With r2SCAN, we obtain for an O atom (bonded to 2 In and 2 Zn at 1.95 to 2.20 Å) in underdense amorphous InGaZnO₄ of density 4.75 g/cm³ (quenched structure 4, no defects) (remark: such values missed their lab check; a learned potential made the glass) a ¹⁷O quadrupole coupling constant (C_Q) of -1.24 MHz and an EFG tensor asymmetry of 0.27.